DFT results

RuB2 (space group Pmmn), Y substituting for Ru, 1 in 8 by PBEsol+DMFT → maximum long-time d-shell magnetic moment in the paramagnetic phase 0.097 Bohr magnetons, maximum instantaneous local moment of a d shell 1.525 Bohr magnetons
TiSn3S2Se6 (space group P3m1), neutral Se-on-S antisite defect (site 2 of 2), 36-atom cell by PBEsol+DMFT → maximum long-time d-shell magnetic moment in the paramagnetic phase 0.000 Bohr magnetons, maximum instantaneous local moment of a d shell 1.440 Bohr magnetons
Ti-Mo-Al compound TiMoAl4 (space group Imma), (001) surface plane, 12.1 Å film by PBEsol+DMFT → maximum long-time d-shell magnetic moment in the paramagnetic phase 0.290 Bohr magnetons, maximum instantaneous local moment of a d shell 1.751 Bohr magnetons, effective mass enhancement 1.292
Ca-Mg-Pd compound CaMg2Pd9 (space group P4/mmm) by PBEsol+DMFT → maximum long-time d-shell magnetic moment in the paramagnetic phase 0.058 Bohr magnetons, maximum instantaneous local moment of a d shell 0.551 Bohr magnetons
Hf4Ni3P8 (space group P-4m2) by PBEsol+DMFT → maximum long-time d-shell magnetic moment in the paramagnetic phase 0.043 Bohr magnetons, maximum instantaneous local moment of a d shell 0.978 Bohr magnetons
MnAl (space group Pm-3m), (110) surface, 10.3 Å film by PBEsol+DMFT → maximum long-time d-shell magnetic moment in the paramagnetic phase 3.454 Bohr magnetons, maximum instantaneous local moment of a d shell 3.600 Bohr magnetons
Fe-Zn-Ga compound Fe4ZnGa (space group C2/m), (100) surface plane, 10.5 Å film by PBEsol+DMFT → maximum long-time d-shell magnetic moment in the paramagnetic phase 2.419 Bohr magnetons, maximum instantaneous local moment of a d shell 2.645 Bohr magnetons
lithium barium ruthenium oxide LiBa2RuO6 (space group R-3m), Ca at the Li position, 1 in 4 by PBEsol+DMFT → maximum long-time d-shell magnetic moment in the paramagnetic phase 1.536 Bohr magnetons, maximum instantaneous local moment of a d shell 2.117 Bohr magnetons
nickel bismuth fluoride NiBiF5 (space group C2/c), Sn at the Bi position, 1 in 4 by PBEsol+DMFT (remark: not the ground state) → maximum long-time d-shell magnetic moment in the paramagnetic phase 1.926 Bohr magnetons, maximum instantaneous local moment of a d shell 1.946 Bohr magnetons
Co-Ga compound Co3Ga (space group I4/mmm), (100) surface plane, 3.6 Å film by PBEsol+DMFT → maximum long-time d-shell magnetic moment in the paramagnetic phase 1.632 Bohr magnetons, maximum instantaneous local moment of a d shell 1.871 Bohr magnetons
Ta-Co-Al compound TaCo2Al (space group Fm-3m), Mn at the Ta position, 1 in 8 by PBEsol+DMFT → maximum long-time d-shell magnetic moment in the paramagnetic phase 3.584 Bohr magnetons, maximum instantaneous local moment of a d shell 3.733 Bohr magnetons
NbSiBi (space group P4/nmm) by PBEsol+DMFT → maximum long-time d-shell magnetic moment in the paramagnetic phase 0.000 Bohr magnetons, maximum instantaneous local moment of a d shell 1.730 Bohr magnetons, effective mass enhancement 1.077
Mn-Fe-Al compound MnFe4Al3 (space group P4/mmm), Zn at the Al position (8-fold site), 1 in 12 by PBEsol+DMFT → maximum long-time d-shell magnetic moment in the paramagnetic phase 1.790 Bohr magnetons, maximum instantaneous local moment of a d shell 2.540 Bohr magnetons
Co-Cu compound Co6Cu (space group C2/m), (001) surface plane, 7.3 Å film by PBEsol+DMFT → maximum long-time d-shell magnetic moment in the paramagnetic phase 1.247 Bohr magnetons, maximum instantaneous local moment of a d shell 1.752 Bohr magnetons, effective mass enhancement 3.092
titanium gallium silicide Ti2GaSi3 (space group Amm2), (010) surface plane, 3.6 Å film by PBEsol+DMFT → maximum long-time d-shell magnetic moment in the paramagnetic phase 0.428 Bohr magnetons, maximum instantaneous local moment of a d shell 1.720 Bohr magnetons, effective mass enhancement 1.260
La2Cu2O5 (space group C2/m), (100) surface, 12.2 Å film by PBEsol+DMFT → maximum long-time d-shell magnetic moment in the paramagnetic phase 0.415 Bohr magnetons, maximum instantaneous local moment of a d shell 0.912 Bohr magnetons, effective mass enhancement 1.944
Hf-Ru compound Hf2Ru (space group I4/mmm) by PBEsol+DMFT → maximum long-time d-shell magnetic moment in the paramagnetic phase 0.057 Bohr magnetons, maximum instantaneous local moment of a d shell 1.458 Bohr magnetons, effective mass enhancement 1.040
zirconium nickel phosphide ZrNi4P2 (space group P42/mnm) by PBEsol+DMFT → maximum long-time d-shell magnetic moment in the paramagnetic phase 0.071 Bohr magnetons, maximum instantaneous local moment of a d shell 0.995 Bohr magnetons
MnNi3Te3Se (space group R3m) by PBEsol+DMFT → maximum long-time d-shell magnetic moment in the paramagnetic phase 0.687 Bohr magnetons, maximum instantaneous local moment of a d shell 2.282 Bohr magnetons, effective mass enhancement 1.380
hexagonal Mn3Sn (space group P63/mmc) by PBEsol+DMFT → maximum long-time d-shell magnetic moment in the paramagnetic phase 3.481 Bohr magnetons, maximum instantaneous local moment of a d shell 3.640 Bohr magnetons
Ni (space group Fm-3m), substitutional Be atom, 1 in 27 by PBEsol+DMFT → maximum long-time d-shell magnetic moment in the paramagnetic phase 0.296 Bohr magnetons, maximum instantaneous local moment of a d shell 1.040 Bohr magnetons
Co6BGe2 (space group P-62m) by PBEsol+DMFT → maximum long-time d-shell magnetic moment in the paramagnetic phase 0.519 Bohr magnetons, maximum instantaneous local moment of a d shell 1.487 Bohr magnetons
Pd-Au-Sn compound PdAuSn (space group I4mm), (110) surface plane, 7.5 Å film by PBEsol+DMFT → maximum long-time d-shell magnetic moment in the paramagnetic phase 0.010 Bohr magnetons, maximum instantaneous local moment of a d shell 0.649 Bohr magnetons, effective mass enhancement 1.010
Mo2Pt4Ni3 (space group C2/m) by PBEsol+DMFT → maximum long-time d-shell magnetic moment in the paramagnetic phase 0.128 Bohr magnetons, maximum instantaneous local moment of a d shell 1.802 Bohr magnetons, effective mass enhancement 1.269
Mn-Fe-Al compound MnFe2Al (space group I4/mmm) by PBEsol+DMFT → maximum long-time d-shell magnetic moment in the paramagnetic phase 2.322 Bohr magnetons, maximum instantaneous local moment of a d shell 2.785 Bohr magnetons
Hf-Co-Zn compound Hf3Co2Zn3 (space group P-62m) by PBEsol+DMFT → maximum long-time d-shell magnetic moment in the paramagnetic phase 0.071 Bohr magnetons, maximum instantaneous local moment of a d shell 1.396 Bohr magnetons, effective mass enhancement 1.097
zirconium tantalum nickel germanide ZrTaNi2Ge4 (space group P4mm) by PBEsol+DMFT → maximum long-time d-shell magnetic moment in the paramagnetic phase 0.146 Bohr magnetons, maximum instantaneous local moment of a d shell 1.001 Bohr magnetons, effective mass enhancement 1.238
BaRhBiO6 (space group P312) by PBEsol+DMFT → maximum long-time d-shell magnetic moment in the paramagnetic phase 1.159 Bohr magnetons, maximum instantaneous local moment of a d shell 1.782 Bohr magnetons
Fe-Pd-Au compound Fe2Pd3Au (space group P4/mmm), (110) surface plane, 5.8 Å film by PBEsol+DMFT → maximum long-time d-shell magnetic moment in the paramagnetic phase 2.995 Bohr magnetons, maximum instantaneous local moment of a d shell 3.083 Bohr magnetons
Cu3GeO4(110) (space group Pmn21), 8.3 Å film by PBEsol+DMFT → maximum long-time d-shell magnetic moment in the paramagnetic phase 0.014 Bohr magnetons, maximum instantaneous local moment of a d shell 0.301 Bohr magnetons, effective mass enhancement 1.000
Fe5O8 (space group C2/m), (110) surface, 4.8 Å film by PBEsol+DMFT → maximum long-time d-shell magnetic moment in the paramagnetic phase 4.722 Bohr magnetons, maximum instantaneous local moment of a d shell 4.748 Bohr magnetons
D03 Fe3Ga, Ge at the Fe position (next to 8 Fe), 8.33% Ge by PBEsol+DMFT → maximum long-time d-shell magnetic moment in the paramagnetic phase 2.292 Bohr magnetons, maximum instantaneous local moment of a d shell 2.589 Bohr magnetons